{"formula": "gallium-germanium-selenium glass (10 at.% Ga, 25 at.% Ge and 65 at.% Se)", "xc": "r2SCAN+rVV10", "remark": "a learned potential made the glass", "average BEC of Ga [e]": 2.33, "average BEC of Ge [e]": 2.34, "average BEC of Se [e]": -1.26}
{"formula": "amorphous InGaZnO4", "case": "Au on In's site, mean over sites", "xc": "r2SCAN meta-GGA", "remark": "the same calculation in HSE06 failed its lab check; a learned potential made the glass", "(+1/0) donor level above the valence band [eV]": 0.09, "(0/-1) acceptor level above the valence band [eV]": 1.60, "(-1/-2) double acceptor level above the valence band [eV]": 1.25, "(0/-2) transition level above the valence band [eV]": 1.43}
{"formula": "Si-Y-B-O glass (cation ratio Si:Y:B = 54:40:6)", "xc": "r2SCAN+rVV10", "remark": "a learned potential made the glass", "harmonic vibrational heat capacity per unit mass at 500 K [J/g·K]": 0.715, "harmonic vibrational heat capacity per unit mass at 600 K [J/g·K]": 0.753}
{"formula": "Si-doped Y2O3 glass (6 cation % Si)", "xc": "r2SCAN meta-GGA", "remark": "a learned potential made the glass", "static relative permittivity": 17.500}
{"formula": "Zn-Ga-W-O glass (cation ratio Zn:Ga:W = 58:22:20)", "xc": "r2SCAN+rVV10", "remark": "a learned potential made the glass", "electronic dielectric constant εel": 3.75, "static relative permittivity": 12.3}
{"formula": "Si-Y-Al-O glass (cation ratio Si:Y:Al = 58:31:11)", "xc": "HSE06 hybrid DFT", "remark": "a learned potential made the glass", "calculated electronic gap counting tail states [eV]": 5.688}
{"formula": "amorphous Al55Hf18La16Ti11 oxide", "xc": "r2SCAN+rVV10", "remark": "a learned potential made the glass", "harmonic vibrational heat capacity per unit mass at 500 K [J/g·K]": 0.565, "harmonic vibrational heat capacity per unit mass at 600 K [J/g·K]": 0.589}
{"formula": "SiO2 glass", "case": "F substituting for O (FO), site-averaged", "xc": "HSE06 hybrid DFT", "remark": "this method missed its lab check; a learned potential made the glass; HSE06 spreads holes too much in silica; only 3 of 6 sites gave a value", "vertical level position in the gap measured from EV, charge change +1 to 0 [eV]": 7.28, "Ec − E_vert(+1→0) [eV]": 0.21}